DFT results

When Dy2MgSi2 in #127 is calculated with DFT (r2SCAN), the product of λ and the phonons' mean square energy in r2SCAN, with any correction for spin-orbit coupling is 136 meV² and the logarithmic mean energy of the phonons that couple is 19.7 meV.